monoclinic Ta₄Ge₃P in C2 / r²SCAN+SOC (remark: doubtful: the cell and its end members may not have kept one structure) / ΔH_mix relative to TaGe (I41md) and TaP (I41md): 4.324 meV per atom
Ta2GeP in Pc / r²SCAN+SOC (remark: doubtful: the cell and its end members may not have kept one structure) / ΔH_mix relative to TaGe (I41md) and TaP (I41md): 17.73 meV per atom